First-principles data

formula & space group & case & theory & result \\
\hline
In2Al5P2As5 & R3m, No. 160 & on the lattice of Ga2Al5P2As5 & DFT (PBE) & theoretical bandgap energy 0.64 eV \\
AlB3N4 & Imm2, No. 44 & at 4.5 GPa & GFN1-xTB (tight binding) & mean atomic volume 9.5 Å3/atom \\